{"formula": "Li3Mg5PbBi3", "sg": "R3m", "xc": "r²SCAN", "heat of formation [eV/atom]": -0.43}